Computed values

[DFT-PBEsol] SnZrScC (11-20) surface (#187), 5.0 Å film: density of states within about 0.2 eV of the Fermi level = 0.853 states/eV per atom